First-principles data

Within PBEsol, the (110) surface of RuGe (space group Pm-3m) (12.7 Å film) is found to have a surface energy per unit area of 1.57 J m-2. Within rSCAN, the (100) face of tetragonal Ga3AsSb2 (space group I-4m2, #119) (6.3 Å film) is found to have an electron affinity χ of 4.73 eV. The (110) surface of GaSnTe2 (space group P4/mmm) (15.2 Å film) was studied in PBEsol, where its surface energy per unit area equals 0.23 J m-2. Within PW91, a neutral Ga-on-P antisite (site 2 of 2) in Ga4P3As (space group P-4m2) (32-atom cell, from the pure elements) (remark: doubtful: it includes the strain energy of another functional's geometry) is found to have an E_form of 2.26 eV. VPtSSe3 (space group Pm) was studied in LDA (remark: doubtful), where its near-Fermi-level density of states (DOS, window half-width ≈ 0.2 eV) equals 0.467 states/eV per atom and its DOS spin polarization near E_F equals 47.20 %. Within PBEsol, a (110)-oriented film of InAs (about 11 Å thick, with N for the outermost As) is found to have an average distance from each atom to its closest neighbor of 2.365 Å, a thickness d from the bottommost to the topmost atom of 7.303 Å and a nearest-neighbour separation between a substitutional atom and the host film of 2.127 Å. Within PBE, rhombohedral ordered CsCl0.5Br0.5 (space group R-3m, #166) (remark: doubtful) is found to have a harmonic average of the effective mass of holes over crystal directions of 2.405 m_0. Within PBE, the (11-20) surface of LiGaS2 (space group P3m1) (15.2 Å film) is found to have an ionization potential of 5.78 eV. Within PBE, rhombohedral Sc6Ga2CN7 (space group R-3m, #166) (middle pair) is found to have a pair interaction energy (negative = attractive) of -0.170 eV. cubic Ge3N4 (space group I-43d, #220) was studied in r2SCAN+rVV10 (remark: doubtful: it includes the strain energy of another functional's geometry), where its heat of formation equals -0.18 eV per atom. In experiments on Ge3N4 (phase not stated), the formation enthalpy is -65.3 kJ/mol (298 K). Co3NiCu2 (space group C2/m) was studied in PBE, where its atomic volume equals 11.2 Å^3/atom. Within PBEsol, Ir2RuFe6Ni3 (space group Cmmm) is found to have an atomic volume of 11.7 Å^3/atom. Within PBEsol, Cd2Zn2Se3S (space group Fmm2) is found to have a bulk elastic modulus of 61 GPa. Within PBEsol, the (100) face of tetragonal CuVOTe (space group P4/nmm, #129) (3.6 Å film) is found to have a largest atomic spin magnetic moment of 1.864 μ_B. The (001) surface of ZrTiO4 (space group P2/c) (10.3 Å film) was studied in r2SCAN, where its ionization potential equals 6.47 eV. An isolated sheet of trigonal MoSeTe (space group P3m1, #156) (2 layers) was studied in HSE06@PBE, where its computed lowest direct bandgap equals 1.338 eV. A neutral C vacancy in Si2CGe (space group R3m) (28-atom cell) was studied in LDA, where its near-Fermi-level density of states (DOS, window half-width ≈ 0.4 eV) equals 0.178 states/eV per atom. V substituting for Cr in CrSi2 (space group I4/mmm) (1 in 9) was studied in r2SCAN (remark: doubtful), where its near-Fermi-level density of states (DOS, window half-width ≈ 0.4 eV) equals 0.196 states/eV per atom. Within PBE+D3(BJ), trigonal In3Al2GaP3As3 (space group P31m, #157) is found to have a heat of formation of -0.25 eV per atom. Within r2SCAN+rVV10, the (110) surface of IrNiGeSi (space group Pmm2) (6.8 Å film) (remark: doubtful: it includes the strain energy of another functional's geometry) is found to have a surface energy per unit area of 1.30 J m-2. An isolated sheet of trigonal BiSbI6 (space group P312, #149) (1 layer) was studied in r2SCAN+D3(BJ), where its average distance from each atom to its closest neighbor equals 3.043 Å, its thickness d from the bottommost to the topmost atom equals 3.592 Å and its unit-cell edge length a equals 7.538 Å. The (110) surface of zinc-blende CdS (space group F-43m) (10.3 Å film) was studied in PBEsol, where its average distance from each atom to its closest neighbor equals 2.479 Å, its extent of the slab's atomic coordinates along the surface normal equals 8.536 Å and its smallest interatomic separation equals 2.444 Å. A neutral antimony vacancy defect (VSb) (site 3 of 3) in monoclinic BiSb3SeTe5 (space group Cm, #8) (30-atom cell, from the pure elements) was studied in PBE+D3(BJ), where its E_form equals 1.96 eV. Within PBE, monoclinic InGa2Sb3 (space group Cm, #8) (remark: doubtful: it relaxed to a cell whose proportions differ from the given one's by over 8%) is found to have a heat of formation of -0.14 eV per atom. The (010) face of orthorhombic TiIrSi2 (space group Pmc2_1, #26) (13.9 Å film) was studied in r2SCAN, where its average distance from each atom to its closest neighbor equals 2.396 Å, its extent of the slab's atomic coordinates along the surface normal equals 13.41 Å and its smallest interatomic separation equals 2.308 Å. Within PBE+D3(BJ), rhombohedral BiSbTe3 (space group R3m, #160) is found to have a unit-cell edge length a of 4.321 Å, a cell length c of 30.00 Å, a mass density of 7.328 g cm⁻³, an average distance from each atom to its closest neighbor of 3.058 Å and a mean interlayer distance of 10.00 Å. The (010) face of sinoite (Si2N2O) (11.1 Å film) was studied in HSE06@PBE, where its computed band gap equals 4.63 eV. Within r2SCAN, orthorhombic TiNbGe4 (space group F222, #22) is found to have an atomic volume of 16.0 Å^3/atom. Within PBE, the (0001) surface of corundum-type In2O3 (space group R-3c) (4.9 Å film) is found to have an electron affinity χ of 4.38 eV. Measurements on In2O3 (Ia-3) find an electron affinity of 4.5 eV. Within PBEsol, cubic Ba4SO3 (space group Pm-3m, #221) is found to have a largest normal-mode wavenumber at the simulation cell's Brillouin-zone center of 265.1 cm⁻¹. Within PBE, neutral antisite manganese on the calcium sublattice (MnCa) in monoclinic CaMn2O4 (space group C2/c, #15) (28-atom cell, from the pure elements) is found to have an E_form of 4.25 eV. monoclinic ordered Sn0.25Si0.25Ge0.5O2 (space group P2, #3) was studied in MS2 (remark: doubtful: it includes the strain energy of another functional's geometry), where its heat of formation equals -2.04 eV per atom.